Relaxed structures from a DFT study of Hf on Mg's site in MgZn3Se4 (P-43m)

They can include metastable forms and reference structures, such as a clean host or a free molecule. Learned potentials proposed many of the starting structures, and made any amorphous part.

A periodic cell (HfMg11Se48Zn36, charge +2), relaxed in r2SCAN with forces of up to 0.13 eV/Å left:
96
Lattice="5.7376 11.4751 5.7376 5.7376 5.7376 -11.4751 -5.7376 11.4751 -5.7376" pbc="T T T"
Zn 0.082 14.281 -14.272
Se 1.471 15.75 -12.922
Mg -0.001 11.477 -11.476
Zn -2.838 14.378 -11.487
Mg -0.004 17.218 -11.452
Zn 2.857 20.067 -11.466
Zn 2.804 8.681 -11.389
Zn 2.883 14.347 -11.447
Se 4.269 10.04 -10.005
Se 1.467 12.945 -10.01
Se -1.467 15.75 -9.994
Se 4.27 15.76 -10.004
Se 1.462 18.684 -10.001
Se 4.27 21.471 -10.013
Zn -2.798 11.568 -8.676
Zn -0.011 8.641 -8.576
Zn 2.865 11.507 -8.587
Zn 5.715 14.346 -8.617
Zn 0.035 14.371 -8.615
Zn 2.861 17.217 -8.608
Zn 5.722 20.072 -8.601
Zn 2.873 22.939 -8.623
Zn 2.799 5.83 -8.535
Zn 5.656 8.685 -8.536
Se 4.264 7.22 -7.18
Se 1.482 10.013 -7.206
Se 7.211 10.004 -7.212
Se -1.442 12.957 -7.213
Se 4.276 12.952 -7.201
Se 1.474 15.756 -7.199
Se 7.185 15.758 -7.206
Se 4.256 18.691 -7.202
Se 1.468 21.494 -7.22
Se 7.212 21.475 -7.206
Se 4.27 24.424 -7.218
Zn 8.539 14.294 -5.812
Zn -2.797 14.424 -5.82
Zn 2.852 20.095 -5.755
Mg -0.001 5.74 -5.739
Zn -2.797 8.546 -5.657
Zn 2.861 8.634 -5.703
Hf -5.733 11.471 -5.735
Mg 0.024 11.48 -5.743
Mg 5.741 11.48 -5.738
Zn 2.867 14.345 -5.744
Mg 0 17.218 -5.735
Mg 5.709 17.223 -5.735
Se 1.465 7.207 -4.271
Se -1.446 10.013 -4.268
Se 4.277 10.019 -4.264
Se 1.474 12.946 -4.277
Se -4.278 12.953 -4.279
Se 7.216 12.96 -4.271
Se -1.473 15.742 -4.265
Se 4.255 15.756 -4.27
Se 10.012 15.757 -4.263
Se 1.466 18.697 -4.26
Se 7.175 18.699 -4.259
Se 4.256 21.488 -4.266
Zn 0.086 2.943 -2.933
Zn 2.888 5.769 -2.874
Zn 0.028 8.608 -2.857
Zn 5.731 8.607 -2.872
Zn 2.867 11.479 -2.877
Zn 0.009 14.329 -2.881
Zn 5.72 14.357 -2.885
Zn 2.852 17.202 -2.865
Zn -0.075 20.032 -2.936
Zn -2.838 5.735 -2.839
Zn -2.803 11.408 -2.805
Se 1.471 4.302 -1.469
Se -1.466 7.231 -1.467
Se 4.275 7.215 -1.463
Se 1.471 10.022 -1.47
Se -1.475 12.949 -1.476
Se 4.274 12.953 -1.482
Se 1.463 15.733 -1.468
Se 7.209 15.75 -1.482
Se -1.473 18.669 -1.473
Se 4.258 18.687 -1.468
Se 1.473 21.497 -1.462
Mg 0.001 5.776 0
Zn 2.859 8.609 -0.023
Mg 0.001 11.482 0
Mg 5.74 11.486 -0.029
Zn 2.874 14.334 -0.015
Mg 0 17.195 -0.001
Se 4.269 10.021 1.448
Se 7.216 12.961 1.437
Se 1.468 7.229 1.468
Se 1.476 12.952 1.476
Se 4.27 15.737 1.474
Se 1.478 18.658 1.476
Zn 2.845 5.74 2.845
Zn 2.807 11.411 2.808
Se 4.285 12.95 4.284

A periodic cell (HfMg11Se48Zn36), relaxed in r2SCAN:
96
Lattice="5.7376 11.4751 5.7376 5.7376 5.7376 -11.4751 -5.7376 11.4751 -5.7376" pbc="T T T"
Zn 2.921 17.167 -14.28
Se 4.261 12.98 -12.935
Se 1.439 15.749 -12.943
Se 4.256 18.716 -12.936
Mg -0.01 11.467 -11.452
Mg 5.73 11.519 -11.475
Zn 2.85 14.359 -11.467
Mg -0.02 17.236 -11.467
Mg 5.72 17.234 -11.472
Zn 2.858 20.116 -11.454
Mg 5.726 22.955 -11.469
Zn 2.855 8.604 -11.387
Hf 5.431 5.973 -11.212
Se 4.262 10.087 -9.984
Se 1.448 12.972 -10
Se 7.196 12.978 -10.009
Se -1.485 15.759 -10.013
Se 4.247 15.772 -10.004
Se 1.461 18.705 -9.999
Se 7.183 18.716 -10.007
Se 4.272 21.494 -9.989
Zn 3.64 6.705 -9.379
Zn 8.517 17.149 -8.688
Zn -2.924 11.525 -8.558
Zn 2.847 11.536 -8.573
Zn 0.004 14.403 -8.611
Zn 5.705 14.363 -8.611
Zn 2.868 17.254 -8.584
Zn 5.743 20.113 -8.564
Zn 2.863 22.971 -8.608
Zn 5.79 25.704 -8.568
Zn -0.071 8.689 -8.549
Zn 5.692 8.666 -8.548
Se 1.448 10.063 -7.178
Se 7.225 10.05 -7.208
Se -1.454 12.972 -7.217
Se 4.258 12.983 -7.181
Se 7.183 15.748 -7.193
Se 1.468 15.783 -7.186
Se 4.263 18.711 -7.178
Se 1.466 21.506 -7.193
Se 7.239 21.499 -7.187
Se 4.26 24.41 -7.178
Se 4.267 7.323 -7.084
Zn 8.539 14.225 -5.808
Zn -2.799 14.418 -5.803
Zn 2.821 8.677 -5.67
Mg -0.007 11.521 -5.711
Mg 5.718 11.485 -5.73
Zn 2.869 14.391 -5.703
Mg 5.723 17.23 -5.704
Mg 0.014 17.267 -5.718
Zn 2.863 20.12 -5.708
Se 1.439 7.216 -4.264
Se -1.476 10.02 -4.272
Se 7.168 12.943 -4.251
Se 1.465 12.977 -4.25
Se 10.05 15.491 -4.341
Se -1.455 15.765 -4.275
Se 4.251 10.058 -4.227
Se -4.183 13.003 -4.244
Se 4.264 15.768 -4.233
Se 1.461 18.739 -4.225
Se 7.064 18.787 -4.238
Se 4.208 21.546 -4.221
Zn 0.084 2.949 -2.968
Zn -2.835 5.738 -2.854
Zn 2.887 5.776 -2.887
Zn -0.006 8.616 -2.874
Zn 5.738 8.648 -2.863
Zn 0.013 14.373 -2.852
Zn 2.867 11.524 -2.833
Zn 5.792 14.431 -2.782
Zn 2.878 17.254 -2.849
Zn -0.01 20.142 -2.825
Se 7.307 15.845 -1.574
Se 1.467 4.309 -1.469
Se 4.272 7.232 -1.467
Se 1.451 10.031 -1.466
Se 4.27 12.98 -1.454
Se 1.473 15.768 -1.455
Se -1.459 18.657 -1.511
Se 4.24 18.728 -1.426
Se 1.358 21.617 -1.342
Zn 8.545 14.436 -0.08
Mg 5.8 17.188 -0.086
Zn 2.856 8.621 -0.019
Mg 5.731 11.508 0
Zn 2.884 14.369 0.011
Zn 2.818 20.112 0.015
Se 7.228 12.966 1.445
Se 4.292 15.784 1.45
Se 4.267 10.014 1.455
Se 1.501 18.643 1.467
Zn 2.863 5.752 2.835
Se 4.236 12.988 4.134

A periodic cell (HfMg11Se48Zn36, charge +1, atomic moments summing to 0.7 μB), relaxed in r2SCAN:
96
Lattice="5.7376 11.4751 5.7376 5.7376 5.7376 -11.4751 -5.7376 11.4751 -5.7376" pbc="T T T"
Hf 0.003 17.211 -17.205
Zn 2.882 11.471 -14.322
Zn 0.039 14.309 -14.3
Se 1.47 15.756 -12.94
Se 4.265 24.404 -12.946
Mg -0.008 11.476 -11.463
Zn -2.858 14.346 -11.475
Zn 2.872 14.351 -11.468
Mg -0.005 17.212 -11.465
Mg 5.739 17.223 -11.472
Zn 2.857 20.075 -11.47
Mg 5.74 22.941 -11.47
Zn 2.828 8.666 -11.422
Se 4.267 10.039 -9.997
Se 1.468 12.949 -10.011
Se -1.474 15.746 -10.003
Se 4.266 15.755 -10.01
Se 1.461 18.681 -10.006
Se 7.213 18.688 -9.995
Se 4.268 21.473 -10.009
Se 7.215 24.405 -9.994
Zn 2.841 5.781 -8.57
Zn -0.005 8.611 -8.587
Zn 5.701 8.66 -8.567
Zn -2.833 11.518 -8.625
Zn 2.864 11.501 -8.591
Zn 0.009 14.35 -8.617
Zn 5.724 14.351 -8.615
Zn 2.861 17.213 -8.61
Zn 8.578 17.188 -8.624
Zn 5.726 20.076 -8.6
Zn 2.867 22.936 -8.613
Se 4.273 7.212 -7.201
Se 1.473 10.009 -7.209
Se 7.208 10.015 -7.204
Se -1.455 12.952 -7.205
Se 4.272 12.956 -7.203
Se 1.467 15.745 -7.209
Se 7.197 15.751 -7.205
Se 4.262 18.681 -7.202
Se 10.003 18.727 -7.185
Se 1.466 21.483 -7.207
Se 7.197 21.487 -7.201
Se 4.267 24.414 -7.208
Zn 8.557 14.297 -5.774
Zn -2.82 14.403 -5.778
Mg 0.011 5.73 -5.736
Zn -2.812 8.561 -5.689
Zn 2.86 8.609 -5.733
Mg 0.011 11.475 -5.741
Mg 5.726 11.476 -5.735
Zn 2.864 14.345 -5.74
Mg 0.007 17.221 -5.745
Mg 5.727 17.217 -5.732
Zn 2.862 20.082 -5.744
Se 1.466 7.211 -4.269
Se -1.457 10.016 -4.261
Se 4.263 10.004 -4.271
Se 1.47 12.944 -4.274
Se 7.198 12.935 -4.264
Se -4.257 12.994 -4.277
Se 4.264 15.746 -4.269
Se 9.991 15.71 -4.269
Se -1.458 15.757 -4.268
Se 1.472 18.682 -4.264
Se 7.196 18.688 -4.26
Se 4.258 21.481 -4.255
Zn 0.043 2.92 -2.897
Zn 2.882 5.762 -2.873
Zn 0.014 8.614 -2.859
Zn 5.732 8.608 -2.872
Zn 2.866 11.475 -2.876
Zn 0.006 14.339 -2.878
Zn 5.726 14.343 -2.872
Zn 2.862 17.198 -2.865
Zn -0.036 20.045 -2.902
Zn -2.837 11.454 -2.839
Se 1.475 4.3 -1.47
Se -1.467 7.222 -1.468
Se 4.271 7.218 -1.464
Se 1.469 10.019 -1.466
Se 4.27 12.942 -1.471
Se -1.472 12.952 -1.473
Se 1.465 15.735 -1.465
Se 7.215 15.74 -1.477
Se 4.274 18.667 -1.465
Se 1.489 21.447 -1.457
Mg 0.001 5.764 0.002
Zn 2.862 8.614 -0.008
Mg 5.74 11.479 -0.005
Zn 2.872 14.338 -0.007
Se 1.469 7.223 1.47
Se 4.269 10.016 1.471
Se 7.209 12.948 1.47
Se 4.269 15.744 1.471
Zn 2.857 5.738 2.854

A periodic cell (HfMg5Se24Zn18, charge +2), relaxed in HSE06:
48
Lattice="-5.7376 -5.7376 5.7376 -5.7376 5.7376 5.7376 -5.7376 0 -11.4751" pbc="T T T"
Se -7.2 1.488 -7.191
Zn -8.524 -2.797 -5.811
Mg -5.731 0.015 -5.712
Zn -8.546 2.842 -5.653
Se -10.001 -4.255 -4.283
Se -7.201 -1.468 -4.274
Se -10 1.456 -4.281
Zn -2.929 -0.068 -2.941
Zn -8.588 -0.003 -2.869
Zn -5.732 2.857 -2.859
Zn -11.522 -2.797 -2.808
Zn -11.369 2.84 -2.827
Se -7.2 -4.257 -1.491
Se -9.985 -1.471 -1.477
Se -4.294 -1.449 -1.474
Se -12.906 1.486 -1.485
Se -7.207 1.473 -1.478
Se -10.003 4.298 -1.449
Zn -8.598 -2.883 -0.009
Mg -11.431 0.011 -0.011
Mg -5.767 0.009 -0.007
Zn -8.598 2.86 -0.01
Se -7.193 4.296 1.432
Se -9.996 -4.256 1.473
Se -7.209 -1.473 1.461
Se -12.901 -1.448 1.457
Se -1.455 -1.446 1.455
Se -9.988 1.474 1.459
Se -4.288 1.485 1.464
Zn -5.67 -2.799 2.789
Zn -8.606 -0.002 2.849
Zn -5.824 2.84 2.808
Zn -11.464 2.856 2.84
Zn -14.268 -0.065 2.921
Zn -2.914 0.094 2.914
Se -7.193 -4.256 4.264
Se -9.996 -1.464 4.256
Se -4.254 -1.449 4.253
Se -7.193 1.456 4.262
Zn -8.648 2.839 5.633
Hf -5.731 -5.715 5.732
Mg -11.465 0.015 5.698
Mg -5.728 0.006 5.728
Zn -8.67 -2.797 5.789
Se -7.203 -1.448 7.203
Se -9.992 1.487 7.173
Zn -8.541 0.093 8.542
Se -10.004 -1.443 10.004

A periodic cell (HfMg5Se24Zn18), relaxed in HSE06:
48
Lattice="-5.7376 -5.7376 5.7376 -5.7376 5.7376 5.7376 -5.7376 0 -11.4751" pbc="T T T"
Zn -7.867 0.934 -9.333
Se -9.883 -1.41 -7.302
Se -7.202 1.587 -7.061
Zn -8.615 -2.817 -5.844
Mg -11.399 -0.102 -5.799
Mg -5.786 -0.031 -5.748
Zn -8.673 2.925 -5.656
Se -7.194 -1.533 -4.271
Se -12.925 -1.448 -4.251
Se -9.964 1.363 -4.277
Se -4.318 1.439 -4.273
Se -9.928 -4.27 -4.223
Zn -2.988 -0.087 -2.918
Zn -8.542 -0.044 -2.859
Zn -11.479 -2.848 -2.806
Zn -14.35 -0.029 -2.835
Zn -11.397 2.686 -2.832
Zn -5.732 2.841 -2.82
Se -7.199 -4.309 -1.431
Se -9.956 -1.473 -1.441
Se -4.298 -1.515 -1.418
Se -12.933 1.399 -1.423
Se -7.192 1.433 -1.435
Se -10.04 4.218 -1.448
Se -15.849 -1.345 -1.328
Zn -8.603 -2.911 0.028
Mg -11.46 -0.053 0.032
Zn -8.621 2.816 0.016
Mg -5.731 -0.01 0.061
Hf -0.33 0.176 0.287
Se -12.93 -1.48 1.525
Se -7.184 -1.531 1.476
Se -10.009 1.424 1.488
Se -4.426 1.58 1.515
Se -7.256 4.26 1.474
Zn -8.592 -0.064 2.848
Zn -5.591 -2.799 2.878
Zn -11.482 2.82 2.881
Zn -14.305 -0.081 2.958
Zn -5.815 2.942 2.972
Se -7.244 -4.273 4.143
Se -9.976 -1.504 4.28
Se -7.188 1.368 4.253
Mg -11.478 -0.075 5.743
Zn -8.653 2.683 5.668
Zn -8.601 -2.916 5.817
Se -10.035 1.387 7.217
Se -7.177 3.953 7.171

A periodic cell (HfMg5Se24Zn18, charge -1, net moment 1 μB), relaxed in HSE06 with forces of up to 0.11 eV/Å left:
48
Lattice="-5.7376 -5.7376 5.7376 -5.7376 5.7376 5.7376 -5.7376 0 -11.4751" pbc="T T T"
Se -7.157 1.552 -7.206
Zn -9.15 -3.323 -6.192
Hf -11.299 -5.395 -5.904
Mg -5.852 -0.037 -5.69
Zn -8.598 2.89 -5.732
Se -7.341 -1.554 -4.354
Se -9.989 1.506 -4.278
Se -9.915 -4.293 -3.999
Zn -14.17 -0.009 -3.02
Zn -5.852 -2.796 -2.899
Zn -3.037 -0.065 -2.943
Zn -8.535 -0.011 -2.92
Zn -11.448 2.949 -2.924
Zn -11.437 -2.76 -2.802
Se -15.643 -1.416 -1.556
Se -12.864 1.482 -1.556
Se -7.2 1.484 -1.458
Se -7.21 -4.224 -1.396
Se -4.365 -1.455 -1.446
Se -9.985 -1.375 -1.433
Se -10.04 4.265 -1.391
Mg -11.473 0.074 0.016
Zn -8.622 2.84 0.023
Zn -8.585 -2.757 0.074
Mg -5.826 -0.021 0.081
Se -10.074 -4.251 1.409
Se -1.359 -1.319 1.351
Se -4.298 1.555 1.408
Se -12.925 -1.433 1.475
Se -10.04 1.513 1.515
Se -7.222 4.302 1.455
Se -7.153 -1.527 1.571
Zn -8.559 -0.002 2.785
Zn -2.781 0.16 2.763
Zn -11.467 -2.865 2.879
Zn -5.748 2.9 2.859
Zn -14.255 -0.087 3.045
Zn -5.082 -3.543 3.513
Se -4.18 -1.231 4.12
Se -7.452 -4.285 4.194
Se -10.047 -1.377 4.237
Se -7.202 1.517 4.245
Mg -5.654 0.067 5.639
Zn -8.679 -2.77 5.694
Zn -8.56 2.97 5.686
Mg -11.471 0.057 5.765
Se -7.07 -1.502 7.066
Se -9.872 1.459 7.106

A periodic cell (HfMg5Se24Zn18, charge +1, net moment 1 μB), relaxed in HSE06 with forces of up to 0.13 eV/Å left:
48
Lattice="-5.7376 -5.7376 5.7376 -5.7376 5.7376 5.7376 -5.7376 0 -11.4751" pbc="T T T"
Se -7.173 1.47 -7.214
Se -9.984 4.231 -7.225
Zn -8.543 -2.801 -5.78
Mg -5.71 0.015 -5.733
Zn -8.557 2.835 -5.71
Se -9.975 -4.203 -4.273
Se -7.179 -1.441 -4.276
Se -9.993 1.455 -4.282
Zn -8.585 0.003 -2.868
Zn -2.898 -0.03 -2.902
Zn -11.486 -2.807 -2.838
Zn -11.418 2.836 -2.847
Se -7.205 -4.253 -1.491
Se -4.278 -1.456 -1.469
Se -9.99 -1.45 -1.465
Se -12.927 1.473 -1.47
Se -7.198 1.48 -1.472
Se -10.002 4.287 -1.473
Zn -8.597 -2.867 -0.009
Mg -11.454 0.01 -0.002
Mg -5.744 0.012 -0.012
Zn -8.598 2.874 -0.01
Se -7.206 -1.45 1.448
Se -4.27 1.476 1.449
Se -9.993 -4.253 1.471
Se -12.923 -1.459 1.452
Se -9.998 1.481 1.453
Se -7.197 4.289 1.454
Zn -5.706 -2.809 2.815
Zn -8.611 0.004 2.848
Zn -5.778 2.841 2.826
Zn -11.464 2.87 2.847
Zn -11.471 -2.866 2.872
Zn -14.302 -0.031 2.883
Zn -2.88 0.057 2.879
Se -4.253 -1.441 4.249
Se -7.218 -4.203 4.251
Se -10.017 -1.441 4.257
Se -7.202 1.457 4.259
Hf -5.729 -5.724 5.73
Mg -11.488 0.015 5.713
Mg -5.729 0.011 5.724
Zn -8.639 2.837 5.688
Zn -8.651 -2.804 5.754
Se -7.202 -1.442 7.2
Se -10.02 1.468 7.194
Se -7.215 4.229 7.207
Zn -8.576 0.05 8.572

A periodic cell (HfMg5Se24Zn18, charge -2), relaxed in HSE06 with forces of up to 0.13 eV/Å left:
48
Lattice="-5.7376 -5.7376 5.7376 -5.7376 5.7376 5.7376 -5.7376 0 -11.4751" pbc="T T T"
Zn -8.52 0.049 -8.622
Se -7.211 1.481 -7.122
Se -10.099 4.25 -7.075
Zn -9.383 -3.549 -6.541
Mg -5.749 -0.009 -5.672
Zn -8.601 2.841 -5.678
Mg -11.459 0.017 -5.636
Hf -11.123 -5.278 -5.416
Se -7.211 -1.471 -4.28
Se -12.84 4.319 -4.321
Se -9.933 1.443 -4.197
Se -9.577 -4.149 -3.858
Zn -12.287 -3.543 -3.694
Zn -5.772 -2.764 -2.875
Zn -2.836 0.015 -2.858
Zn -11.393 2.889 -2.889
Zn -8.521 -0.103 -2.78
Zn -14.453 0.132 -2.642
Se -10.049 -1.488 -1.521
Se -12.804 1.539 -1.456
Se -4.226 -1.435 -1.433
Se -7.15 1.504 -1.437
Se -9.957 4.266 -1.392
Se -7.065 -4.243 -1.346
Zn -8.639 -2.782 -0.087
Mg -11.373 0.005 -0.026
Mg -5.692 0.043 0.016
Zn -8.569 2.855 0.048
Se -9.933 -4.264 1.444
Se -7.238 -1.389 1.42
Se -4.223 1.523 1.449
Se -12.843 -1.492 1.46
Se -10.003 1.515 1.517
Se -7.148 4.277 1.501
Zn -11.411 -2.906 2.849
Zn -5.804 -2.757 2.852
Zn -8.602 0.043 2.876
Zn -5.714 2.834 2.902
Zn -14.108 -0.126 3.048
Se -7.19 -4.237 4.245
Se -10.016 -1.431 4.247
Se -4.339 -1.294 4.178
Se -7.182 1.461 4.31
Zn -8.557 -2.796 5.706
Mg -11.37 0.019 5.83
Zn -8.554 2.896 5.755
Se -7.384 -1.261 7.232
Se -9.995 1.575 7.265

A periodic cell (HfMg5Se24Zn18, charge -4, net moment 2 μB), relaxed in HSE06 with forces of up to 0.17 eV/Å left:
48
Lattice="-5.7376 -5.7376 5.7376 -5.7376 5.7376 5.7376 -5.7376 0 -11.4751" pbc="T T T"
Se -7.163 -1.253 -10.043
Se -7.206 1.396 -7.151
Zn -8.652 -2.9 -5.819
Mg -5.728 0.002 -5.642
Zn -8.507 2.733 -5.524
Se -10.119 -4.338 -4.385
Se -7.313 -1.455 -4.263
Se -10.114 1.425 -4.253
Se -4.21 1.353 -4.165
Zn -11.581 -2.925 -2.961
Zn -5.767 -2.84 -2.894
Zn -11.48 3.086 -2.93
Zn -8.735 -0.062 -2.819
Zn -5.623 2.68 -2.698
Zn -2.249 -0.481 -2.441
Se -12.878 1.741 -1.587
Se -7.294 -4.207 -1.505
Se -4.327 -1.511 -1.473
Se -10.011 4.359 -1.471
Se -10.197 -1.493 -1.444
Se -7.276 1.325 -1.405
Se -14.453 -0.854 -0.811
Mg -11.927 -0.055 -0.107
Zn -8.796 2.739 -0.06
Zn -8.783 -2.912 0.027
Mg -5.703 -0.06 0.062
Se -7.342 4.213 1.162
Se -7.303 -1.507 1.413
Se -10.228 1.34 1.389
Se -4.366 1.522 1.522
Se -12.812 -1.607 1.777
Zn -5.699 -2.91 2.746
Zn -8.783 -0.109 2.818
Zn -14.361 0.034 2.801
Zn -2.96 0.038 2.857
Zn -5.721 3.449 3.017
Se -7.198 1.193 4.065
Se -7.108 -4.158 4.313
Se -4.35 -1.438 4.271
Se -10.033 -1.522 4.395
Zn -7.583 3.392 4.946
Hf -5.507 5.268 5.156
Mg -11.528 0.096 5.735
Zn -8.569 -2.925 5.846
Mg -5.919 -0.083 5.774
Se -9.961 1.597 7.015
Se -7.376 -1.427 7.339
Zn -9.847 -0.362 8.447

A periodic cell (HfMg5Se24Zn18, charge -3, net moment 1 μB), relaxed in HSE06 with forces of up to 0.32 eV/Å left:
48
Lattice="-5.7376 -5.7376 5.7376 -5.7376 5.7376 5.7376 -5.7376 0 -11.4751" pbc="T T T"
Zn -8.49 0.062 -8.633
Se -7.146 1.492 -7.188
Se -10.151 4.1 -7.044
Zn -9.266 -3.301 -6.157
Mg -5.747 -0.035 -5.746
Zn -8.602 2.736 -5.724
Mg -11.562 -0.066 -5.58
Hf -11.13 -5.293 -5.476
Se -7.185 -1.476 -4.288
Se -12.812 4.338 -4.295
Se -9.952 1.38 -4.21
Zn -12.308 -3.43 -3.899
Se -9.602 -4.179 -3.803
Zn -5.738 -2.791 -2.891
Zn -2.802 0.008 -2.895
Zn -11.378 2.866 -2.892
Zn -8.526 -0.112 -2.798
Zn -15.07 0.608 -2.044
Se -10.014 -1.503 -1.514
Se -4.193 -1.449 -1.457
Se -7.127 1.482 -1.466
Se -12.777 1.59 -1.422
Se -9.901 4.263 -1.428
Zn -8.598 -2.819 -0.106
Mg -11.382 0.007 -0.078
Mg -5.68 0.01 -0.011
Zn -8.545 2.844 0.021
Se -9.925 -4.304 1.394
Se -12.823 -1.543 1.391
Se -7.234 -1.393 1.412
Se -4.221 1.486 1.409
Se -9.989 1.495 1.484
Se -7.117 4.249 1.475
Zn -11.399 -2.932 2.796
Zn -5.76 -2.73 2.836
Zn -8.618 0.022 2.872
Zn -5.711 2.768 2.881
Zn -14.042 -0.156 2.977
Se -7.173 -4.234 4.191
Se -10.022 -1.472 4.211
Se -4.34 -1.263 4.214
Se -7.2 1.421 4.302
Se -12.749 1.457 4.378
Zn -8.499 -2.778 5.706
Mg -11.303 -0.006 5.839
Zn -8.493 2.914 5.768
Se -9.98 1.609 7.238
Se -7.558 -1.184 7.282

A periodic cell (HfMg5Se24Zn18, charge +2), relaxed in DD-RSH-CAM with forces of up to 0.19 eV/Å left:
48
Lattice="-5.7376 -5.7376 5.7376 -5.7376 5.7376 5.7376 -5.7376 0 -11.4751" pbc="T T T"
Se -7.192 1.478 -7.188
Zn -8.523 -2.798 -5.809
Mg -5.731 0.015 -5.713
Zn -8.546 2.842 -5.658
Se -10.008 -4.262 -4.291
Se -7.192 -1.461 -4.279
Se -10.01 1.452 -4.292
Zn -2.928 -0.062 -2.94
Zn -8.589 0.001 -2.871
Zn -14.278 0.088 -2.932
Zn -5.734 2.859 -2.86
Zn -11.519 -2.798 -2.808
Zn -11.373 2.838 -2.826
Se -7.192 -4.261 -1.482
Se -9.99 -1.462 -1.469
Se -4.297 -1.439 -1.464
Se -12.902 1.474 -1.475
Se -7.202 1.467 -1.471
Se -10.012 4.306 -1.444
Zn -8.597 -2.882 -0.008
Mg -11.431 0.011 -0.01
Mg -5.767 0.01 -0.008
Zn -8.597 2.863 -0.009
Se -12.897 -1.439 1.447
Se -1.447 -1.44 1.446
Se -7.184 4.305 1.428
Se -10.005 -4.261 1.465
Se -7.203 -1.464 1.454
Se -9.996 1.467 1.451
Se -4.29 1.474 1.455
Zn -5.674 -2.802 2.791
Zn -5.819 2.838 2.808
Zn -11.462 2.857 2.843
Zn -14.269 -0.06 2.921
Zn -8.605 0.002 2.851
Zn -2.915 0.089 2.916
Se -7.184 -4.268 4.273
Se -10.006 -1.454 4.261
Se -4.265 -1.448 4.263
Se -7.183 1.451 4.272
Zn -8.649 2.836 5.637
Hf -5.728 -5.715 5.722
Mg -11.466 0.016 5.699
Mg -5.729 0.004 5.728
Zn -8.669 -2.799 5.783
Se -7.194 -1.447 7.193
Se -10 1.475 7.171
Se -10.014 -1.437 10.012

A periodic cell (HfMg5Se24Zn18), relaxed in DD-RSH-CAM with forces of up to 0.14 eV/Å left:
48
Lattice="-5.7376 -5.7376 5.7376 -5.7376 5.7376 5.7376 -5.7376 0 -11.4751" pbc="T T T"
Zn -7.904 0.887 -9.297
Se -9.867 -1.371 -7.317
Se -7.195 1.57 -7.046
Zn -8.61 -2.802 -5.854
Mg -11.396 -0.104 -5.802
Mg -5.783 -0.036 -5.744
Zn -8.674 2.919 -5.655
Se -7.185 -1.527 -4.273
Se -12.916 -1.447 -4.261
Se -9.977 1.357 -4.282
Se -4.324 1.433 -4.28
Se -9.918 -4.265 -4.233
Zn -2.985 -0.084 -2.922
Zn -8.547 -0.043 -2.861
Zn -11.486 -2.861 -2.811
Zn -14.344 -0.026 -2.842
Zn -11.405 2.691 -2.832
Zn -5.731 2.84 -2.82
Se -7.189 -4.315 -1.421
Se -9.969 -1.471 -1.439
Se -4.299 -1.506 -1.41
Se -12.929 1.391 -1.414
Se -7.188 1.426 -1.433
Se -10.046 4.227 -1.445
Se -15.852 -1.341 -1.325
Zn -8.606 -2.913 0.026
Mg -11.459 -0.054 0.034
Zn -8.621 2.814 0.013
Mg -5.738 -0.015 0.056
Hf -0.325 0.19 0.278
Se -12.924 -1.476 1.517
Se -7.182 -1.524 1.468
Se -10.014 1.418 1.484
Se -4.441 1.564 1.505
Se -7.249 4.262 1.466
Zn -5.581 -2.783 2.873
Zn -8.591 -0.062 2.851
Zn -11.478 2.82 2.885
Zn -14.301 -0.076 2.957
Zn -5.814 2.937 2.973
Se -7.235 -4.266 4.129
Se -9.978 -1.502 4.293
Se -7.181 1.363 4.264
Mg -11.477 -0.077 5.744
Zn -8.652 2.686 5.676
Zn -8.597 -2.93 5.818
Se -10.043 1.379 7.215
Se -7.191 3.98 7.187

A periodic cell (HfMg5Se24Zn18, charge -1, net moment 1 μB), relaxed in DD-RSH-CAM with forces of up to 0.10 eV/Å left:
48
Lattice="-5.7376 -5.7376 5.7376 -5.7376 5.7376 5.7376 -5.7376 0 -11.4751" pbc="T T T"
Se -7.151 1.545 -7.207
Zn -9.135 -3.299 -6.177
Hf -11.298 -5.383 -5.903
Mg -5.858 -0.041 -5.702
Zn -8.599 2.886 -5.739
Se -7.347 -1.561 -4.383
Se -12.8 -1.498 -4.408
Se -9.997 1.507 -4.28
Se -9.926 -4.31 -3.999
Zn -3.04 -0.067 -2.953
Zn -14.182 -0.007 -3.006
Zn -5.857 -2.804 -2.909
Zn -8.542 -0.017 -2.928
Zn -11.453 2.95 -2.921
Zn -11.426 -2.758 -2.796
Se -4.378 -1.452 -1.451
Se -15.657 -1.413 -1.545
Se -12.855 1.475 -1.547
Se -7.195 1.466 -1.458
Se -7.199 -4.23 -1.385
Se -9.98 -1.364 -1.411
Se -10.044 4.266 -1.385
Mg -11.473 0.077 0.023
Zn -8.618 2.833 0.021
Zn -8.575 -2.763 0.086
Mg -5.822 -0.027 0.082
Se -1.354 -1.312 1.34
Se -10.087 -4.263 1.395
Se -4.299 1.547 1.39
Se -12.926 -1.43 1.468
Se -10.033 1.5 1.516
Se -7.212 4.301 1.451
Se -7.119 -1.54 1.586
Zn -8.546 -0.011 2.797
Zn -2.779 0.164 2.753
Zn -11.469 -2.867 2.875
Zn -5.738 2.892 2.86
Zn -14.252 -0.088 3.051
Zn -5.114 -3.483 3.487
Se -4.185 -1.208 4.132
Se -7.449 -4.298 4.19
Se -10.058 -1.372 4.242
Se -7.2 1.518 4.254
Mg -5.661 0.074 5.646
Zn -8.671 -2.768 5.687
Zn -8.568 2.974 5.687
Mg -11.471 0.057 5.77
Se -9.881 1.458 7.103
